First-principles data

fragmentation of adsorbed SiBrCH3 into CH3 and SiBr adspecies on Si-terminated TiSi2(111), Strukturbericht C54 by harmonic transition-state theory on rev-vdW-DF2 (remark: this method missed its lab check on barriers) => base-10 logarithm of the forward reaction rate constant in s⁻¹ at 200 °C -1.1, base-10 logarithm of the forward reaction rate constant in s⁻¹ at 300 °C 1.3, base-10 logarithm of the forward reaction rate constant in s⁻¹ at 400 °C 3.1
cyclo[C(CH2CH3)CH2CH2CH2CH]* → cyclo[C(CH2CH3)CH2CH2CHCH]* + H* on Rh(111) by harmonic transition-state theory on optB88-vdW//rev-vdW-DF2 (remark: the same calculation in rev-vdW-DF2 missed its lab check on barriers) => base-10 logarithm of the forward reaction rate constant in s⁻¹ at 200 °C 9.6, base-10 logarithm of the forward reaction rate constant in s⁻¹ at 300 °C 10.2, base-10 logarithm of the forward reaction rate constant in s⁻¹ at 400 °C 10.6, log10 of the site-normalized backward rate constant in s⁻¹ at unit coverages, 300 °C 6.5, log10 of the probability of reaction per surface impingement from the gas at 300 °C 0.0
loss of one H atom from adsorbed AlH2F to the Mo(110) surface, leaving AlHF* and H* by harmonic transition-state theory on optB88-vdW//rev-vdW-DF2 (remark: the same calculation in rev-vdW-DF2 missed its lab check on barriers) => base-10 logarithm of the forward reaction rate constant in s⁻¹ at 200 °C 12.6, base-10 logarithm of the forward reaction rate constant in s⁻¹ at 300 °C 12.6, base-10 logarithm of the forward reaction rate constant in s⁻¹ at 400 °C 12.6, log10 of the site-normalized backward rate constant in s⁻¹ at unit coverages, 300 °C 11.4, log10 of the probability of reaction per surface impingement from the gas at 300 °C 0.0
reaction Ru(dmbd)(CO)3* → Ru(dmbd)(CO)2* + CO* on Ru(0001) precovered with 3.8 NH per nm², 1.59 nm² cell, dmbd: 2,3-dimethylbutadiene by harmonic transition-state theory on RPBE//rev-vdW-DF2 (remark: may be too fast, as any rise to the separated fragments isn't counted) => base-10 logarithm of the forward reaction rate constant in s⁻¹ at 200 °C 11.3, base-10 logarithm of the forward reaction rate constant in s⁻¹ at 300 °C 11.6, base-10 logarithm of the forward reaction rate constant in s⁻¹ at 400 °C 11.9, log10 of the unblocked reaction probability per gas-surface encounter at 300 °C (no blocking by the layer) -8.2
the reaction AlH3(N(CH3)3)* → AlH3* + N(CH3)3* on Ir(111) precovered with 11.6 F per nm², 1.03 nm² cell by harmonic transition-state theory on RPBE//rev-vdW-DF2 (remark: it may split as it lands; only an estimate, as no saddle converged; may be too fast, as any rise to the separated fragments isn't counted) => base-10 logarithm of the forward reaction rate constant in s⁻¹ at 200 °C -8.8, base-10 logarithm of the forward reaction rate constant in s⁻¹ at 300 °C -4.8, base-10 logarithm of the forward reaction rate constant in s⁻¹ at 400 °C -2.0
step in which adsorbed CH3C(O)CHC(O)CH2O and adsorbed O react to give adsorbed CH3C(O)CHC(O)CHO and adsorbed OH on Cu(111) by harmonic transition-state theory on RPBE//rev-vdW-DF2 => log10 of the forward reaction rate per site in s⁻¹ at unit coverages and 200 °C 7.0, log10 of the forward reaction rate per site in s⁻¹ at unit coverages and 300 °C 8.1, log10 of the forward reaction rate per site in s⁻¹ at unit coverages and 400 °C 8.8, log10 of the site-normalized backward rate constant in s⁻¹ at unit coverages, 300 °C 6.9
Cl abstraction from CuCl* by Al(CH3CH(CH2)CH3)3* to produce Cu* and Al(CH3CH(CH2)CH3)3Cl* on the Al-terminated θ-CuAl2(001) slab by harmonic transition-state theory on rev-vdW-DF2 (remark: this method missed its lab check on barriers; only an estimate, as no saddle converged; further bonds break past the saddle) => log10 of the forward reaction rate per site in s⁻¹ at unit coverages and 200 °C 1.2, log10 of the forward reaction rate per site in s⁻¹ at unit coverages and 300 °C 3.0, log10 of the forward reaction rate per site in s⁻¹ at unit coverages and 400 °C 4.2
N2H4* + Cl* → NH2NH* + HCl* on the N-terminated ε-TaN(10-11) surface by harmonic transition-state theory on rev-vdW-DF2 (remark: this method missed its lab check on barriers; probably too high; only an estimate, as no saddle converged; a reactant or product has no intact minimum) => log10 of the forward reaction rate per site in s⁻¹ at unit coverages and 200 °C -3.5, log10 of the forward reaction rate per site in s⁻¹ at unit coverages and 300 °C -0.2, log10 of the forward reaction rate per site in s⁻¹ at unit coverages and 400 °C 2.2